Task: estimate the RPA@r²SCAN result for HfZrCO in R3m (remark: doubtful: it includes the strain energy of another functional's geometry).
Answer: ΔE_f -1.87 eV per atom

Task: estimate the PBEsol+DMFT result for Ni2AgSb in Fm-3m.
Answer: calculated electronic band gap 0.00 eV

Task: estimate the HSE result for Ba2LaBiO6 in C2/m (-1.5% uniaxial strain along [010]).
Answer: d_max from La to its first coordination shell 2.384 Å and mean lateral strain ε_lat 0.428 %

Task: estimate the WC result for ZrGaSi in P-6m2.
Answer: calculated electronic band gap 0.00 eV

Q: What does GGA-PBEsol give for ZrRhSb in F-43m (+0.5% biaxial strain in the (110) plane)?
A: The E_strained − E_unstrained is 0.705 meV per atom and the average of the two in-plane principal stresses (tension taken as positive) is 1.264 GPa.

Q: What does r²SCAN give for ordered Al0.5Ga0.5As0.5Sb0.5 in Cc (remark: without LO-TO splitting)?
A: The maximum zone-center phonon frequency (no LO-TO splitting) is 346 cm-1.

Task: estimate the HSEsol result for BaIrGeO6 in P312 (remark: not the ground state; doubtful).
Answer: calculated electronic band gap 0.96 eV

Q: What does r²SCAN give for Hf5Mo in Cmmm (remark: without LO-TO splitting)?
A: The maximum zone-center phonon frequency (no LO-TO splitting) is 194 cm-1.

Task: estimate the GGA-PBEsol result for Ga3BP4 in Pmm2.
Answer: lowest zone-center optical phonon frequency (negative if imaginary) 92.72 cm-1, directionally averaged lattice thermal conductivity κ_L at 300 K 40.56 W m-1 K-1 and mean κ_lat of the monoisotopic crystal at T = 300 K 42.21 W m-1 K-1

Q: What does PET-MAD-S 1.6 (machine-learned potential) give for ordered Sn0.5Ge0.4Si0.1 in Imm2?
A: The lowest zone-center optical phonon frequency (negative if imaginary) is 37.15 cm-1.

Q: What does HSEsol give for LiAgAl2S4 in I-4?
A: The bulk elastic modulus is 61 GPa.

Task: estimate the GGA-PBEsol result for MgCdSn2P2As2 in P1 (-1.5% uniaxial strain along [100]) (remark: without LO-TO splitting).
Answer: maximum zone-center phonon frequency (no LO-TO splitting) 355 cm-1

Task: estimate the r²SCAN+SOC result for Zr3VC4 in Cmmm.
Answer: volume 12.0 A^3/atom

Task: estimate the GGA-PBEsol result for VCrB in Ima2.
Answer: volume 9.7 A^3/atom

Task: estimate the HISS+SOC result for La2CuSi in Amm2.
Answer: volume 26.2 A^3/atom

Task: estimate the BEEF-vdW result for LiYPdSn in F-43m.
Answer: ΔE_f -0.77 eV per atom